Calculated properties

With PBE, we obtain for a neutral N vacancy (site 3 of 4) in In3GaN4 in P3m1 (32-atom cell, from the pure elements) a defect formation energy of 1.24 eV.

With optB88-vdW, we obtain for a (100)-oriented surface of GeSc₂Se₂Te₂ in Imm2 (8.5 Å thick film) an ionization potential of 4.91 eV.